Computed values

Compound & Case & Functional & Remark & Stable charge state q at E$_F$ = E$_V$ (amorphous ZrO$_2$) [e] & Stable charge state at the CBM of amorphous ZrO$_2$ [e] \\
\hline
O vacancy in the vicinity of the a-Al$_2$O$_3$/a-ZrO$_2$ interface & site with 2 Al and 1 Zr neighbors in amorphous Al$_2$O$_3$, 0.5 Å away from interface 2 & HISS & one site in one model; shallow levels aren't counted; a nearby site is lower; a lower state of another sort isn't counted; a lower structure may be missing & 2 & 0.00 \\